Calculated properties

1. SnScY (P4/nmm): PBEsol minimum optical phonon frequency ω_min at the Γ point (imaginary modes negative) 74.55 cm⁻¹